Simulation summary

MACE-MPA-0+D3(BJ) (machine-learned potential) run on monoclinic Sn3CdMg2O6 (Cm, #8), +4.5% shear deformation between [100] and [010] finished: ΔE vs. the undeformed cell = 0.989 meV/atom, shear stress τ = 0.400 GPa
EAM (force field) run on trigonal Al3PtNi2 (P3m1, #156), (10-10) biaxial strain, ε = -1% finished: ΔE vs. the undeformed cell = 1.496 meV/atom, mean in-plane stress (negative in compression) = -1.693 GPa
PET-OMat-S (machine-learned potential) run on trigonal Bi4Ag2Mg2Sr3 (P-3m1, #164), (0001) biaxial strain, ε = +2.4% finished: ΔE vs. the undeformed cell = 8.914 meV/atom, mean in-plane stress (negative in compression) = 1.793 GPa
r2SCAN+D3(BJ) run on orthorhombic copper(I) dicyanamide (Cmcm, #63), under uniaxial strain of +2% in the [001] direction finished: ΔE vs. the undeformed cell = 1.026 meV/atom, uniaxial stress (+ tensile, − compressive) = 1.650 GPa
PET-OMat-S (machine-learned potential) run on trigonal Al2In4NAs5 (P3m1, #156), (0001) biaxial strain, ε = -1% finished: ΔE vs. the undeformed cell = 1.847 meV/atom, mean in-plane stress (negative in compression) = -1.188 GPa
PET-OMat-S (machine-learned potential) run on triclinic Ni4Pt7 (P-1, #2), (010) biaxial strain, ε = +2% finished: ΔE vs. the undeformed cell = 9.860 meV/atom, mean in-plane stress (negative in compression) = 5.537 GPa
SevenNet-l3i5 (machine-learned potential) run on rhombohedral GeSi8C (R3m, #160), under uniaxial strain of -3% in the [11-20] direction finished: ΔE vs. the undeformed cell = 5.097 meV/atom, uniaxial stress (+ tensile, − compressive) = -2.821 GPa
CHGNet 0.3.0 (machine-learned potential) run on cubic GaMnMo4Se8 (F-43m, #216), (111) biaxial strain, ε = -3% finished: ΔE vs. the undeformed cell = 10.18 meV/atom, mean in-plane stress (negative in compression) = -2.358 GPa
hybrid DFT (HSE06) run on Mg3NbAu4 (P4/mmm), +1% biaxial strain in the (001) plane finished: ΔE vs. the undeformed cell = 1.165 meV/atom, mean in-plane stress (negative in compression) = 1.151 GPa
r2SCAN+D3(BJ) run on orthorhombic C2H6Cl5TaTe (Cmc2_1, #36), +3.6% shear deformation between [010] and [001] finished: ΔE vs. the undeformed cell = 0.415 meV/atom, shear stress τ = 0.212 GPa
PET-OMat-S+D3(BJ) (machine-learned potential) run on trigonal Hg3Cd5S8 (P3m1, #156), +1.6% biaxial strain in (11-20), no Poisson relaxation finished: ΔE vs. the undeformed cell = 4.954 meV/atom, mean in-plane stress (negative in compression) = 1.889 GPa
rVV10 run on monoclinic C6HF5O (Cc, #9), under uniaxial strain of -2% in the [100] direction finished: ΔE vs. the undeformed cell = 0.204 meV/atom, uniaxial stress (+ tensile, − compressive) = -0.263 GPa